Calculated properties

[r2SCAN+SOC] NbIr2Rh [P4/mmm], neutral Ir-on-Nb antisite, vs. pure elements, 32 atoms/cell: defect formation enthalpy ΔH_f = 3.41 eV
[SevenNet-l3i5+D3(BJ) (machine-learned potential)] ordered Mg0.25Zn0.75S0.5Se0.5 [R3m], neutral S monovacancy (next to 4 Zn), vs. pure elements, 32 atoms/cell: defect formation enthalpy ΔH_f = 4.07 eV
[GGA-PBEsol] In6P2As3Sb [P1], neutral As-on-In antisite (site 6 of 6), vs. pure elements, 24 atoms/cell: defect formation enthalpy ΔH_f = 1.50 eV
[mBEEF] YScSb2 [P-3m1], neutral Y vacancy, 36-atom cell, from the pure elements (remark: doubtful: it includes the strain energy of another functional's geometry): defect formation enthalpy ΔH_f = 4.56 eV
[GGA-PBEsol] AuSnSb [F-43m], neutral Sn-on-Au antisite, vs. pure elements, 24 atoms/cell: defect formation enthalpy ΔH_f = 0.88 eV
[GGA-PBEsol] La3TiAl2O9 [Cmmm], neutral O vacancy (site 3 of 4), 30-atom cell, from the pure elements: defect formation enthalpy ΔH_f = 6.09 eV
[MACE-MPA-0 (machine-learned potential)] strontium gallate [Ama2], neutral native O interstitial, vs. pure elements, 42 atoms/cell: defect formation enthalpy ΔH_f = 1.14 eV
[r²SCAN] ZrRu2Sn [P4/mmm], neutral Zr-on-Ru antisite, vs. pure elements, 32 atoms/cell: defect formation enthalpy ΔH_f = 2.11 eV